Task: estimate the RPBE//r²SCAN+rVV10 result for the etch step (*Si)3Si(OH) + HCl(g) → (*Si)3SiCl + H2O(g) (HCl replacing OH) on Si(111), with one OH on each top Si atom (1.15 nm² cell) (remark: r2SCAN+rVV10 missed its lab check on barriers; a higher saddle may lie on the way; a lower path may exist; the saddle covers only a later part of the step).
Answer: activation barrier (from the start of the path) 0.84 eV and transition-state energy (relative to the separated reactants) 0.81 eV

Q: What does r²SCAN+rVV10 give for the reaction NH2* + PhSH → SPh* + NH3 (PhSH = benzenethiol) on amorphous Si3N4 with 4.3 NH2 and 4.3 NH per nm² (1.16 nm² cell) (remark: this method missed its lab check on barriers; a lower path may exist; its edge-sharing tetrahedra may be unusually reactive; one patch of a glass that a learned potential made; the slab has a lower form)?
A: The activation barrier (from the adsorbed state) is 0.97 eV and the transition-state energy (relative to the separated reactants) is 0.15 eV.

Task: estimate the HSE06-D3(BJ)//r²SCAN+rVV10 result for the reaction O-H* + BuCN → O-(BuCN·H)* (BuCN = pentanenitrile) on a-HfO2 with an OH site density of 6.7 sites/nm² (1.19 nm² periodic slab model) (remark: r2SCAN+rVV10 missed its lab check on barriers; one patch of a glass that a learned potential made).
Answer: activation barrier (from the adsorbed state) 1.39 eV and transition-state energy (relative to the separated reactants) 0.16 eV

Q: What does HSE06-D3(BJ)//r²SCAN+rVV10 give for the ligand transfer Cl* + HCOOH → HCOO* + HCl, which hands HCOO to a top Cu atom (originally bonded to 4 Cl) on CuCl2(001) (1.67 nm² cell) (remark: r2SCAN+rVV10 missed its lab check on barriers; a lower magnetic state may exist; its electronic state is in doubt; the saddle may be that of another motion)?
A: The activation barrier (from the adsorbed state) is 2.22 eV, the transition-state energy (relative to the separated reactants) is 1.99 eV, the reverse barrier (from the adsorbed products) is 1.40 eV and the overall barrier (largest rise from any state to a later one, desorption included) is 2.22 eV.

Task: estimate the RPBE//r²SCAN+rVV10 result for the reaction O-InMe2* + H2O + H2O → O-InMe(OH)* + CH4 + H2O (co-reactant's ligand exchange; following O-H* + InMe3 → O-InMe2* + CH4; the grafted In is bonded to one O and one OH of the surface) on α-cristobalite SiO2(101) with 4.9 single silanols per nm² (1.63 nm² cell) (remark: r2SCAN+rVV10 missed its lab check on barriers).
Answer: activation barrier (from the adsorbed state) 1.03 eV, transition-state energy (relative to the separated reactants) 0.43 eV, reverse barrier (from the adsorbed products) 1.73 eV and overall barrier (largest rise from any state to a later one, desorption included) 1.03 eV

Q: What does rev-vdW-DF2//r²SCAN+rVV10 give for the reaction Cl* + H* → HCl(g) (recombinative desorption) at neighbouring atoms of two dimers in one row (Si-Cl and Si-H) on otherwise clean Si(001)-2×1 with one Ga atom substituted at the nearest equivalent top-layer site that is not bonded to the site (2.36 nm² simulation cell) (remark: r2SCAN+rVV10 missed its lab check on barriers; the saddle may be that of another motion)?
A: The activation barrier is 2.11 eV, the reverse barrier (from the adsorbed products) is 0.12 eV and the overall barrier (largest rise from any state to a later one, desorption included) is 2.36 eV.

Task: estimate the HSE06-D3(BJ)//r²SCAN+rVV10 result for the reaction H2O(g) → OH* + H* (dissociative adsorption; OH goes to the In atom and H to the P atom) at two top atoms that surface each other across a trough (bare In and bare P) on clean InP(110) (1.47 nm² cell) (remark: r2SCAN+rVV10 missed its lab check on barriers).
Answer: activation barrier (from the adsorbed state) 0.98 eV, transition-state energy (relative to the separated reactants) 0.05 eV and reverse barrier 0.20 eV

Q: What does rev-vdW-DF2//r²SCAN+rVV10 give for the reaction SiMe3(NMe2) → SiMe3* + NMe2* (dissociative adsorption) on bare anatase TiO2(101) (1.16 nm² cell) (remark: r2SCAN+rVV10 missed its lab check on barriers)?
A: The activation barrier (from the adsorbed state) is 0.82 eV, the transition-state energy (relative to the separated reactants) is -0.19 eV, the reverse barrier is 0.83 eV and the overall barrier (largest rise from any state to a later one) is 0.82 eV.

Q: What does rev-vdW-DF2//r²SCAN+rVV10 give for the reaction Ru(tmm)(CO)3 → Ru(tmm)(CO)2* + CO* (Ru(tmm)(CO)3 = tricarbonyl(trimethylenemethane)ruthenium) at a full inhibitor layer of ethanethiol (bound by EtSH → C2H5S* + ½ H2; 5.0 per nm²) on bare TiN(100) (1.78 nm² cell) (remark: not checked against measurements; a higher saddle may lie on the way; from a constrained structure, not a true saddle; its electronic state is in doubt)?
A: The activation barrier (from the adsorbed state) is 1.99 eV.

Task: estimate the HSE06-D3(BJ)//r²SCAN+rVV10 result for the reaction O-H* + SiH3(NiPr2) → O-SiH3* + HNiPr2 (first ligand exchange) on hydroxylated α-Al2O3 substrate, (0001) face, bridging OH site density 15.3 nm⁻² (1.37 nm² simulation cell) (remark: r2SCAN+rVV10 missed its lab check on barriers).
Answer: activation barrier (from the adsorbed state) 0.98 eV, transition-state energy (relative to the separated reactants) 0.22 eV, reverse barrier (from the adsorbed products) 1.56 eV and overall barrier (largest rise from any state to a later one, desorption included) 0.98 eV

Task: estimate the r²SCAN+rVV10 result for the reaction NH3(g) + CH3* → NH2* + CH4(g) (exchange with a surface group; the molecule's H atom bonds to the surface group's C atom, and the rest of the molecule stays on the surface) at a surface Ga atom on Al0.25Ga0.75N(0001) surface with spectator H adatoms away from the reaction site (H-covered to 0.75 monolayer, next to an H-covered Ga, 1.04 nm² periodic surface cell) (remark: not checked against measurements; one random arrangement of the alloy).
Answer: activation barrier (from the adsorbed state) 1.56 eV, transition-state energy (relative to the separated reactants) -0.53 eV and reverse barrier (from the adsorbed products) 0.18 eV

Task: estimate the HSE06-D3(BJ)//r²SCAN+rVV10 result for the reaction SiCl2(g) + Cl* → SiCl3* (insertion in a surface bond) at a surface Ge atom on Cl-covered Ge(110) (1.36 nm² cell) (remark: not checked against measurements; includes the strain of a crowded layer).
Answer: activation barrier (from the adsorbed state) 0.50 eV, transition-state energy (relative to the separated reactants) 0.07 eV, reverse barrier 1.78 eV and overall barrier (largest rise from any state to a later one) 0.50 eV